Calculated properties

* amorphous InGaZnO4 with a low mass density of 4.75 g cm⁻³, O atom (bonded to 1 In and 2 Zn at 1.86 to 2.03 Å), defect-free, quenched sample 4: r2SCAN (remark: such values missed their lab check; a learned potential made the glass) quadrupole coupling C_Q of ¹⁷O 5.25 MHz, field-gradient asymmetry η 0.74
* amorphous phase of In-Ga-Zn-O with 3:2:1 cation stoichiometry, O atom (bonded to 1 In, 2 Ga and 1 Zn; to 1 In and 2 Ga without the defect; 3.03 Å from the defect) at an O vacancy holding two H (charge +2; as one H on metal and a hydroxyl; the missing O was bonded to 2 In and 1 Zn; nearest metals In at 1.9 Å, Zn at 2.3 Å, In at 2.6 Å, Ga at 2.9 Å and Ga at 3.3 Å): HSE06 on r²SCAN geometries (remark: such values missed their lab check; a learned potential made the glass) quadrupole coupling C_Q of ¹⁷O 2.81 MHz
* amorphous phase of In-Ga-Zn-O with 2:3:1 cation stoichiometry, O atom (bonded to 1 In and 2 Ga; 2.98 Å from the defect) at an O vacancy holding one H (charge -1; as H on metal; the missing O was bonded to 1 In and 2 Ga; nearest metals Ga at 1.6 Å, Ga at 2.2 Å, In at 2.5 Å, Ga at 2.7 Å and Ga at 3.5 Å): LAK on r²SCAN geometries (remark: such values missed their lab check; a learned potential made the glass; it may ionize in a larger cell; metals trap two of the electrons, and in HSE06 such forms are almost never as stable as charge +1) quadrupole coupling C_Q of ¹⁷O 4.65 MHz
* amorphous phase of In-Ga-Zn-O with 2:1:1 cation stoichiometry, O atom (bonded to 4 In; 3.28 Å from the defect) at interstitial H (charge +1; as a hydroxyl; nearest metals Zn at 2.5 Å, Ga at 2.5 Å, In at 2.6 Å, Ga at 2.7 Å and In at 2.8 Å): HSE06 on r²SCAN geometries (remark: such values missed their lab check; a learned potential made the glass) quadrupole coupling C_Q of ¹⁷O -3.18 MHz
* amorphous Ga2O3, O atom (bonded to 3 Ga at 1.87 to 2.02 Å), defect-free, quenched sample 1: r2SCAN (remark: such values missed their lab check; a learned potential made the glass) quadrupole coupling C_Q of ¹⁷O 4.33 MHz, field-gradient asymmetry η 0.35
* a-InGaO (In:Ga = 1:1), O atom (bonded to 2 In and 2 Ga at 1.93 to 2.25 Å), defect-free, quenched sample 1: HSE06 on r²SCAN geometries (remark: such values missed their lab check; a learned potential made the glass) quadrupole coupling C_Q of ¹⁷O -3.11 MHz
* amorphous Ga-Zn oxide (Ga:Zn = 1:1), O atom (bonded to 2 Ga and 2 Zn; to 2 Ga and 1 Zn without the defect; 3.07 Å from the defect) at an O vacancy (charge +2; the missing O was bonded to 2 Ga and 1 Zn; nearest metals Ga at 1.9 Å, Ga at 2.0 Å, Zn at 2.2 Å, Zn at 3.1 Å and Ga at 3.2 Å): LAK on r²SCAN geometries (remark: such values missed their lab check; a learned potential made the glass) quadrupole coupling C_Q of ¹⁷O 2.87 MHz
* amorphous phase of In-Ga-Zn-O with 4:2:3 cation stoichiometry, O atom (bonded to 1 In, 1 Ga and 1 Zn; 2.89 Å from the defect) at interstitial H (charge +1; as a hydroxyl; nearest metals Zn at 2.3 Å, Zn at 2.4 Å, Zn at 2.8 Å, In at 2.9 Å and Zn at 2.9 Å): HSE06 on r²SCAN geometries (remark: such values missed their lab check; a learned potential made the glass; the sign means little, as η is near 1) quadrupole coupling C_Q of ¹⁷O 3.41 MHz
* amorphous In-Zn oxide (In:Zn = 1:1), O atom (bonded to 2 In and 2 Zn; 2.36 Å from the defect) at interstitial H (charge -1; as H on metal; nearest metals Zn at 1.6 Å, In at 2.1 Å, In at 2.3 Å, Zn at 2.6 Å and Zn at 3.1 Å): LAK on r²SCAN geometries (remark: such values missed their lab check; a learned potential made the glass; usually not the lowest form at this charge; includes a lasting rearrangement of the glass) quadrupole coupling C_Q of ¹⁷O 3.59 MHz
* a-InZnO (In:Zn = 1:3), O atom (bonded to 1 In and 3 Zn at 1.93 to 2.26 Å), defect-free, quenched sample 3: r²SCAN with semicore states (remark: such values missed their lab check; a learned potential made the glass) quadrupole coupling C_Q of ¹⁷O -2.20 MHz
* amorphous In-Ga-Zn oxide (In:Ga:Zn = 2:1:2), O atom (bonded to 3 In and 1 Zn at 2.04 to 2.33 Å), defect-free, quenched sample 4: HSE06 on r²SCAN geometries (remark: such values missed their lab check; a learned potential made the glass) quadrupole coupling C_Q of ¹⁷O 3.72 MHz
* amorphous phase of In-Ga-Zn-O with 1:1:4 cation stoichiometry, O atom (bonded to 4 Zn; 3.41 Å from the defect) at an O vacancy (charge 0; the missing O was bonded to 4 Zn; nearest metals Zn at 1.5 Å, Zn at 1.8 Å, Zn at 1.9 Å, Zn at 2.8 Å and Zn at 3.3 Å): r2SCAN (remark: such values missed their lab check; a learned potential made the glass) quadrupole coupling C_Q of ¹⁷O -2.74 MHz, field-gradient asymmetry η 0.45
* amorphous In-Ga-Zn oxide (In:Ga:Zn = 3:1:2), O atom (bonded to 4 In; 2.75 Å from the defect) at an O vacancy holding one H (charge -1; as H on metal; the missing O was bonded to 3 In and 1 Zn; nearest metals In at 1.7 Å, In at 2.1 Å, In at 2.5 Å, In at 2.7 Å and Zn at 3.7 Å): HSE06 on r²SCAN geometries (remark: such values missed their lab check; a learned potential made the glass; it may ionize in a larger cell; metals trap two of the electrons, and in HSE06 such forms are almost never as stable as charge +1) quadrupole coupling C_Q of ¹⁷O 2.78 MHz
* amorphous phase of In-Ga-Zn-O with 1:2:1 cation stoichiometry, O atom (bonded to 2 In and 1 Ga at 1.89 to 2.18 Å), defect-free, quenched sample 2: LAK on r²SCAN geometries (remark: such values missed their lab check; a learned potential made the glass) quadrupole coupling C_Q of ¹⁷O 5.78 MHz
* amorphous phase of In-Ga-Zn-O with 5:1:3 cation stoichiometry, O atom (bonded to 2 In and 2 Zn; 2.66 Å from the defect) at an O vacancy holding one H (charge +1; as H on metal; the missing O was bonded to 2 In and 1 Zn; nearest metals In at 2.1 Å, In at 2.1 Å, Zn at 2.2 Å, In at 3.2 Å and Zn at 3.2 Å): LAK on r²SCAN geometries (remark: such values missed their lab check; a learned potential made the glass) quadrupole coupling C_Q of ¹⁷O 3.23 MHz
* amorphous phase of In-Ga-Zn-O with 3:1:1 cation stoichiometry, O atom (bonded to 2 In, 1 Ga and 1 Zn; 3.13 Å from the defect) at an O vacancy holding one H (charge +1; as H on metal; the missing O was bonded to 2 In and 1 Zn; nearest metals In at 1.8 Å, Zn at 1.9 Å, In at 2.1 Å, In at 3.3 Å and Zn at 3.4 Å): HSE06 on r²SCAN geometries (remark: such values missed their lab check; a learned potential made the glass; includes a lasting rearrangement of the glass) quadrupole coupling C_Q of ¹⁷O -2.47 MHz
* amorphous phase of In-Ga-Zn-O with 1:1:2 cation stoichiometry, O atom (bonded to 2 In, 1 Ga and 1 Zn at 1.86 to 2.23 Å), defect-free, quenched sample 2: r²SCAN with semicore states (remark: such values missed their lab check; a learned potential made the glass) quadrupole coupling C_Q of ¹⁷O 2.86 MHz
* amorphous phase of In-Ga-Zn-O with 1:3:6 cation stoichiometry, O atom (bonded to 1 Ga and 2 Zn; 3.43 Å from the defect) at an O vacancy (charge +2; the missing O was bonded to 1 Ga and 3 Zn; nearest metals Zn at 2.1 Å, Zn at 2.4 Å, Ga at 2.5 Å, Ga at 2.9 Å and Zn at 3.2 Å): HSE06 on r²SCAN geometries (remark: such values missed their lab check; a learned potential made the glass; the structure isn't a minimum in HSE06; includes a lasting rearrangement of the glass) quadrupole coupling C_Q of ¹⁷O 3.90 MHz
* a-GaZnO (Ga:Zn = 2:1), O atom (bonded to 2 Ga and 1 Zn at 1.82 to 1.96 Å), defect-free, quenched sample 2: LAK on r²SCAN geometries (remark: such values missed their lab check; a learned potential made the glass) quadrupole coupling C_Q of ¹⁷O 4.78 MHz
* a-InZnO (In:Zn = 1:5), O atom (bonded to 4 Zn; 3.02 Å from the defect) at an O vacancy (charge 0; the missing O was bonded to 1 In and 4 Zn; nearest metals Zn at 1.7 Å, Zn at 1.7 Å, In at 2.3 Å, Zn at 2.3 Å and Zn at 2.4 Å): r2SCAN (remark: such values missed their lab check; a learned potential made the glass; it may ionize in a larger cell) quadrupole coupling C_Q of ¹⁷O 3.17 MHz, field-gradient asymmetry η 0.46
* a-GaZnO (Ga:Zn = 5:1), O atom (bonded to 3 Ga; 3.54 Å from the defect) at interstitial H (charge -1; as a hydroxyl; nearest metals Zn at 2.4 Å, Ga at 2.4 Å, Ga at 2.9 Å, Ga at 3.1 Å and Ga at 3.6 Å): HSE06 on r²SCAN geometries (remark: such values missed their lab check; a learned potential made the glass; metals trap two of the electrons, and in HSE06 such forms are almost never as stable as charge +1; includes a lasting rearrangement of the glass) quadrupole coupling C_Q of ¹⁷O 6.18 MHz
* a-InGaO (In:Ga = 3:1), O atom (bonded to 3 In; 3.34 Å from the defect) at an O vacancy holding one H (charge +1; as H on metal; the missing O was bonded to 3 In and 1 Ga; nearest metals In at 2.0 Å, In at 2.2 Å, In at 2.3 Å, Ga at 2.9 Å and In at 3.7 Å): HSE06 on r²SCAN geometries (remark: such values missed their lab check; a learned potential made the glass) quadrupole coupling C_Q of ¹⁷O 6.10 MHz
* amorphous phase of In-Ga-Zn-O with 2:2:1 cation stoichiometry, O atom (bonded to 1 In and 2 Ga; 3.20 Å from the defect) at interstitial H (charge +1; as a hydroxyl; nearest metals Ga at 2.3 Å, Ga at 2.5 Å, Ga at 2.6 Å, In at 2.7 Å and In at 3.5 Å): r2SCAN (remark: such values missed their lab check; a learned potential made the glass; includes a lasting rearrangement of the glass) quadrupole coupling C_Q of ¹⁷O 5.43 MHz, field-gradient asymmetry η 0.34
* amorphous In-Ga-Zn oxide (In:Ga:Zn = 10:1:1), O atom (bonded to 4 In; 3.49 Å from the defect) at interstitial H (charge +1; as a hydroxyl; nearest metals In at 2.5 Å, In at 2.7 Å, Zn at 2.7 Å, In at 2.9 Å and In at 3.1 Å): HSE06 on r²SCAN geometries (remark: such values missed their lab check; a learned potential made the glass) quadrupole coupling C_Q of ¹⁷O -2.42 MHz